Crystal  Space group  Case  Functional  Remark  Result  experiment
alpha-PbO2-type GeO2(100) surface  #60  slab thickness = 8.6 Å  DFT (PBE)  -  calculated smallest direct gap 2.111 eV  bulk GeO2 (rutile, P42/mnm): band gap = 4.68 eV
Sc2InAlN4  Pmm2  -  DFT (PBEsol)  -  mean electron effective mass 0.54 m_e  -
CdHgSSe  R3m  Cu substituting for Cd, 14.3% Cu  DFT (PBE)  -  lattice constant a 4.255 Å; lattice constant c 21.12 Å; mean distance from the doped site to its 4 nearest neighbours 2.381 Å; change in volume per atom -2.860 %  -
PaSO  F-43m  (110) surface, 10.5 Å film  DFT (PBEsol)  doubtful: the cells may differ in a second way, such as a distortion that only some of them made, so their differences needn't come from the stated change  work function 3.5 eV  -
orthorhombic FePdNi(010) surface  #44  slab thickness = 8.8 Å  WC  -  net magnetic moment 1.3 μB/atom  -
CoPdSi2  P21  -  DFT (PBE)  -  volume 13 Å³/atom  -
GaTe  -  neutral Te vacancy in a sheet, under +2.4% of biaxial strain in its plane, 36-atom cell  DFT (PBE)  -  height between the outermost atoms 5.156 Å; mean outward shift of the defect site's first shell of neighbours -0.207 Å; largest shift of a host atom 0.249 Å  -
θ-CuGa2  P4/mmm  under -0.75% of biaxial strain in the (001) plane  DFT (PBEsol)  -  density of states within about 0.4 eV of the Fermi level 0.263 states/eV per atom  -
tetragonal LiBSiO4  #82  Ni substituting for B, site fraction 1/5  r2SCAN+rVV10  -  net spin moment of the cell 3 μB; largest spin moment on one atom 1.899 μB  -
Si2SnGe  P4/mmm  (110) surface, 10.9 Å film  DFT (PBEsol)  -  work function 4.4 eV  -
orthorhombic Hf2ZrTi2N5(010) surface  #44  slab thickness = 8.8 Å  DFT (LDA)  doubtful: it includes the strain energy of another functional's geometry  surface energy 1.9 J/m2  -
TiS  -  thin film exposing the (11-20) face, around 11 Å in thickness  DFT (PBEsol)  -  lattice constant a 3.185 Å; lattice constant b 5.578 Å; mean distance to the nearest neighbour 2.420 Å; height between the outermost atoms 9.994 Å  -
rhombohedral GeCr2SiTe6  #146  freestanding sheet, 2L  vdW-DF  -  electron affinity 4.5 eV  -
orthorhombic GdScO3(100) surface  -  slab thickness = 5.8 Å  DFT (PBE)  -  calculated band gap 2.8 eV  -
monoclinic Th3B2C3  #10  -  SevenNet-l3i5 (machine-learned potential)  -  volume 16 Å³/atom  -
monoclinic GeBiSbTe4  #12  -  rev-vdW-DF2  -  lattice constant a 27.62 Å; lattice constant b 4.320 Å; lattice constant c 7.494 Å; density 6.816 g/cm³; mean distance to the nearest neighbour 2.988 Å; β of the conventional cell 95.24 °  -
tetragonal Li2CaSiO4(100) surface  #121  slab thickness = 7.6 Å  DFT (r2SCAN)  -  mean distance to the nearest neighbour 1.785 Å; distance between the film's outermost nuclei 6.910 Å; shortest distance between two atoms 1.619 Å  -
B20 RuGe  #198  Sb substituting for Ge, site fraction 1/16  PW91  doubtful: it includes the strain energy of another functional's geometry  substitution energy 1.0 eV  -
tetragonal SiTe2(110) surface  #122  slab thickness = 20.0 Å  DFT (PBEsol)  -  ionization energy 5.4 eV  -
tetragonal AgInSe2  #129  -  PBE+D3(BJ)  -  calculated band gap 0.0 eV  AgInSe2 (I-42d): band gap = 1.2 eV
LiCoAs  P4/nmm  (001) surface, 12.3 Å film  DFT (PBE)  -  calculated band gap 0.0 eV  -
monoclinic Al3InGa2P3As3  #8  -  PET-MAD-S 1.6 (machine-learned potential)  -  bulk modulus 70 GPa  -
orthorhombic ScZnAlO4  #74  -  rigid-ion Morse (force field)  -  bulk modulus 193 GPa  -
monoclinic In2SeS  #11  freestanding sheet, 1L nanosheet  HSE06@PBE  -  calculated smallest direct gap 2.589 eV  -
hexagonal Mg3SeTe2(10-10) surface  #186  slab thickness = 7.8 Å  DFT (PBE)  -  mean distance to the nearest neighbour 2.645 Å; distance between the film's outermost nuclei 5.843 Å; shortest distance between two atoms 2.472 Å  -
trigonal TaNbC  #156  neutral interstitial B atom, 27-atom cell, chemical potentials of the pure elements  PET-OMat-S (machine-learned potential)  -  formation energy -0.3 eV  -
6R-CaSi2  R-3m  As substituting for Si (site 1 of 2), 1 in 16  DFT (r2SCAN)  -  density of states within about 0.4 eV of the Fermi level 0.218 states/eV per atom  -
monoclinic SnBeS2  #8  freestanding sheet, 2L  PBE+D3  doubtful  electron affinity 4.3 eV  -
orthorhombic HfTiV2O8  #71  -  DFT (r2SCAN)  -  net magnetic moment 0.2 μB/atom  -
rocksalt KCl(001) surface  -  slab thickness = 12.5 Å  DFT (PBEsol)  -  surface energy 0.1 J/m2  surface energy = 0.11 J/m² ((001) face, extrapolated to 0 K, cleavage or contact angle)
cubic AgPb(110) surface  #221  slab thickness = 10.4 Å  EAM (force field)  -  surface energy 0.5 J/m2  -
Nb2VN3  Pmn21  neutral N vacancy (next to 4 Nb and 2 V), 24-atom cell  DFT (PBE)  -  net spin moment of the cell 1.071 μB; largest spin moment on one atom 0.399 μB  -